First-principles data

SnCoTeO₆ (#163) by r²SCAN+U => average on-site force constant of Co 109 N/m, average on-site force constant of Sn 447 N/m, average on-site force constant of Te 738 N/m, average on-site force constant of O 239 N/m
Zn₂SrP₂ (#164) by r2SCAN => √⟨u_c²⟩ of Sr at 298 K 0.090 Å, √⟨u_⊥c²⟩ of Sr at 298 K 0.085 Å, √⟨u_c²⟩ of Zn at 298 K 0.099 Å, √⟨u_⊥c²⟩ of Zn at 298 K 0.096 Å, √⟨u_c²⟩ of P at 298 K 0.083 Å, √⟨u_⊥c²⟩ of P at 298 K 0.080 Å
GeSiO₄ (#82) by r2SCAN => phonon free energy at 50 K 93 meV/atom, phonon free energy at 100 K 91 meV/atom, phonon free energy at 200 K 83 meV/atom, phonon free energy at 298 K 69 meV/atom, phonon free energy at 600 K -4 meV/atom, phonon free energy at 1000 K -152 meV/atom
Zn(OH)2 (P212121) by r2SCAN => highest longitudinal piezoelectric constant e 0.05 C m⁻², piezoelectric coefficient d33 maximized over crystal orientation 1.4 pC/N, largest piezoelectric shear constant d 6.5 pC/N, magnitude of the hydrostatic piezoelectric coefficient dh 0.0 pC/N, maximum longitudinal piezoelectric voltage coefficient 29.6 mV m/N, highest thickness coupling coefficient k_t² 0.1 %
ScBiO₃ (#62), hole carriers by r²SCAN with spin–orbit coupling => Seebeck coefficient at 600 K and a carrier concentration of 1e+18 cm⁻³ 775 uV/K, Seebeck coefficient at 600 K and a carrier concentration of 1e+19 cm⁻³ 577 uV/K, Seebeck coefficient at 600 K and a carrier concentration of 1e+20 cm⁻³ 379 uV/K, Seebeck coefficient at 600 K and a carrier concentration of 1e+21 cm⁻³ 184 uV/K
CrZr6I12 (R-3) by r²SCAN+rVV10 and r²SCAN => centre of the most intense infrared absorption band 371 cm⁻¹, integrated intensity of the strongest infrared absorption band 1983 km/mol, total integrated IR intensity 4239 km/mol, highest infrared-active longitudinal optical mode frequency 388 cm⁻¹
BaZnSn (P63/mmc) by r2SCAN => phonon free energy at 50 K 17 meV/atom, phonon free energy at 100 K 9 meV/atom, phonon free energy at 200 K -21 meV/atom, phonon free energy at 298 K -63 meV/atom, phonon free energy at 600 K -236 meV/atom, phonon free energy at 1000 K -527 meV/atom
NaKS₂O₇ (#2), hole carriers by HSE06 with spin–orbit coupling (remark: The holes are so heavy that they may hop rather than move in bands, which the calculation assumes) => Seebeck coefficient at 900 K and a carrier concentration of 1e+18 cm⁻³ 861 uV/K, Seebeck coefficient at 900 K and a carrier concentration of 1e+19 cm⁻³ 663 uV/K, Seebeck coefficient at 900 K and a carrier concentration of 1e+20 cm⁻³ 464 uV/K, Seebeck coefficient at 900 K and a carrier concentration of 1e+21 cm⁻³ 264 uV/K
BaB₂Se₆ (#64), hole carriers by HSE06 with spin–orbit coupling => Seebeck coefficient at 300 K and a carrier concentration of 1e+18 cm⁻³ 459 uV/K, Seebeck coefficient at 300 K and a carrier concentration of 1e+19 cm⁻³ 266 uV/K, Seebeck coefficient at 300 K and a carrier concentration of 1e+20 cm⁻³ 111 uV/K, Seebeck coefficient at 300 K and a carrier concentration of 1e+21 cm⁻³ 40 uV/K
U₃NiO₁₀ (#2), at 300 K by r²SCAN+U => lattice component of thermal conductivity (κl) 4.9 W m-1 K-1, monoisotopic lattice thermal conductivity 4.9 W m-1 K-1, lattice thermal conductivity at a grain size of 100 nm 3.5 W m-1 K-1, lattice component of thermal diffusivity 2.1 mm²/s, volumetric heat capacity at constant volume 2.30 MJ/(m³ K), anharmonic linewidth/frequency (heat-capacity-weighted, %) 2.1
α-Bi₂O₃ (#14) by r2SCAN => frequency of the highest phonon mode 568 cm⁻¹, highest zone-center longitudinal optical phonon frequency 568 cm⁻¹, average phonon frequency 249 cm⁻¹, Debye temperature θD from the average phonon frequency 478 K, width of the widest forbidden frequency range between phonon bands 0 cm⁻¹, energy of zero-point lattice vibrations 46.3 meV/atom [measured: Debye temperature = 316 K (α)]
V₂Zn₄O₉ (#165) by r2SCAN => highest infrared-active longitudinal optical mode frequency 776 cm⁻¹
Ti₃HfBa₄O₁₂ (#107) by r2SCAN => refractive index n⊥ for polarisation normal to c 2.318, n (E ∥ c) 2.237
InAl3N4 (Cm), N 1s core level by HSE06 => core-electron binding energy (CEBE) measured from the VB top 394.24 eV
CdZnTe2 (Cm) by r²SCAN and r²SCAN+rVV10 => ε_inf 7.71, ε_ionic 2.81, refractive index 2.78, birefringence δ 0.018, sub-bandgap reflectance 0.221, electronic part of the polarisability (αel) 20.6 Å³ per formula unit
Cu₃AgS₂ (#72) by r2SCAN (remark: has imaginary modes) => min. phonon freq. (imag. as negative) -33 cm⁻¹, frequency of the highest phonon mode 431 cm⁻¹